GGA-PBEsol predicts that cobalt aluminide [P213, #198] has a density of states within about 0.2 eV of the Fermi level of 0.775 states/eV per atom. r²SCAN predicts that YIr2 [Fd-3m] (on the lattice of YAl2) has a density of states within about 0.2 eV of the Fermi level of 0.664 states/eV per atom.